| crystal | case | theory | remark | result |
|---|---|---|---|---|
| amorphous Ni₅₀Zr₅₀ with one Ni atom replaced by Zr | mean of the per-site values | PBEsol on r2SCAN geometries | not checked against measurements; a learned potential made the glass; only 1 site gave a value; sites were chosen for an easy hop of the host's atom | Eb(solute–V_Ni), neighbouring pair, positive for attraction -0.01 eV; vacancy exchange barrier with a neighboring Ni vacancy 0.11 eV |
| Hf on Ni's site in amorphous Ni50Zr50 | mean over sites | RPBE on r2SCAN geometries | not checked against measurements; a learned potential made the glass; some hops differ from the host atom's; only 1 site gave a value; sites were chosen for an easy hop of the host's atom | Eb(solute–V_Ni), neighbouring pair, positive for attraction 0.11 eV |